{"compound": "Eu2Os2Si2B", "space_group": "C2/m", "method": "r2SCAN meta-GGA", "worst-axis resistivity scaling figure of merit ρ_0 × λ [×10⁻¹⁶ Ω m²]": 39.9}
{"compound": "Sr2Pt3ZnGa4", "space_group": "P-4m2", "method": "r2SCAN meta-GGA", "worst-axis resistivity scaling figure of merit ρ_0 × λ [×10⁻¹⁶ Ω m²]": 29.7}